First-principles data

Mg4TeSe3 (R3m) by r2SCAN with spin-orbit coupling, ΔSCF scaled to measurement => energy of Sb³⁺'s A band in absorption 2.01 eV